First-principles data

LAK on r²SCAN geometries predicts that a Ga atom (bonded to 5 O; 3.07 Å from the defect) at an O vacancy holding one H (charge +1; as H on metal; the missing O was bonded to 2 In and 1 Zn; nearest metals In at 1.7 Å, In at 2.4 Å, Ga at 3.1 Å, Zn at 3.3 Å and In at 3.6 Å) in reduced-density amorphous InGaZnO₄ (ρ = 4.75 g cm⁻³) (remark: such values missed their lab check; a learned potential made the glass) has a ⁷¹Ga C_Q of -16.6 MHz.